Calculated properties

With PET-OMat-S (machine-learned potential), we obtain for tetragonal U2Rh2Sn (space group P4/mbm, No. 127) (+1.5% biaxial strain in the (001) plane) an E(ε) − E(0) of 3.172 meV atom⁻¹ and an avg. in-plane stress (+ = tension) of 1.722 GPa. With MACE-MPA-0 (machine-learned potential), we obtain for tetragonal WNi2Ga (space group P4/mmm, No. 123) a G_VRH of 78.29 GPa, an E_Hill of 209.9 GPa, an elastic stiffness coefficient c11 of 316.6 GPa, an elastic stiffness coefficient c12 of 172.7 GPa, an elastic stiffness coefficient c13 of 189.4 GPa and an elastic stiffness coefficient c33 of 247.9 GPa. Calculations on SrMoNO2 (space group P4/mmm) with HSE06 (remark: doubtful: it includes the strain energy of another functional's geometry) yield a ΔE_f of -1.85 eV/atom. Calculations on monoclinic BaLaFeSnO6 (space group Pc, No. 7) (no spin) with r2SCAN yield a ΔE relative to the FM-initialized calculation of 1963 meV per Fe atom. With PET-OMat-S (machine-learned potential), we obtain for cubic CsVCl6 (space group F-43m, No. 216) a lowest optical phonon frequency at Γ (imaginary shown as negative) of 32.09 cm^-1. With r2SCAN, we obtain for MnPd5 (space group Amm2) (-0.75% uniaxial strain along [100]) a magnetization M of 0.00 μB per atom. Calculations on Sc2FeAlC (space group P4/mmm) (at 6 GPa) with LDA yield a V/N of 13.7 A^3/atom. Calculations on rhombohedral TaNb4As5 (space group R-3m, No. 166) (at 6 GPa) with r2SCAN+rVV10 yield a calculated electronic band gap of 0.00 eV. With r2SCAN, we obtain for cubic V6GaRh (space group Pm-3, No. 200) a calculated density of 7.404 g/cm³, an average distance from each atom to its closest neighbor of 2.429 angstrom, an a of 4.751 angstrom and an average nearest-neighbor distance at the 12-coordinate Rh site of 2.651 angstrom. Calculations on monoclinic Li2Al2SeTe3 (space group C2, No. 5) with SevenNet-0 (machine-learned potential) yield a lowest optical phonon frequency at Γ (imaginary shown as negative) of 50.47 cm^-1. With rSCAN, we obtain for CdAlF5 (space group Immm) (remark: doubtful: it includes the strain energy of another functional's geometry) a ΔE_f of -3.29 eV/atom. With HSE06, we obtain for Y6MoO12 (space group R-3) a calculated minimum vertical band gap of 3.900 eV.